crystal & space group & case & functional & Fe-57 chemical isomer shift [mm/s] \\
\hline
iron ruthenium silicide (Fe7Ru2Si9) & P-3m1, #164 & element: Fe & r2SCAN, calibrated & 0.24 \\